DFT results

[vdW-DF2] monoclinic HfTeSe4 (space group P2/m), atomically thin sheet, 1L: direction-averaged hole mass mh (harmonic mean) = 0.252 mₑ
[DFT-HSE06] monoclinic Y3Mn2Ge7 (space group P2/m), neutral germanium vacancy (V_Ge) (site 3 of 4), 24-atom supercell, elemental reference states (remark: doubtful: it includes the strain energy of another functional's geometry): E_form = -2.73 eV
[DFT-HSE06] tetragonal Hf4NbN4 (space group I4/m), (0 0 1) facet, film thickness 4.5 Å: N(E) within ~0.2 eV of EF = 0.465 states/eV per atom
[DFT-HSE06] monoclinic TaMo3Ge7Si (space group Pm), manganese at the molybdenum position (Mn_Mo) (next to 9 Ge), on 1 of 6 sublattice sites (remark: doubtful: the cell isn't fully relaxed): N(E) within ~0.4 eV of EF = 0.140 states/eV per atom
[DFT-r2SCAN] monoclinic Ca3Pt2Ga9 (space group C2/m), tantalum at the calcium position (Ta_Ca) (16-fold site), on 1 of 6 sublattice sites: cell length a = 13.00 angstrom, b-axis lattice constant = 9.568 angstrom, lattice parameter c = 4.252 angstrom, ⟨dNN⟩ (dopant site, 16-fold coordination) = 3.226 angstrom, relative variation of the volume per atom = -5.000 %
[DFT-r2SCAN] cubic KB6 (potassium hexaboride) (space group Pm-3m), sulfur at the boron position (S_B), on 1 of 24 sublattice sites: substitutional energy = -1.26 eV
[MACE-MPA-0 (machine-learned potential)] ScZrRuFe (space group F-43m), (110) surface, 4.5 Å film: specific surface energy = 1.62 J/m²
[DFT-r2SCAN] tetragonal Al2GeS (space group I-42d): E_f = -0.51 eV per atom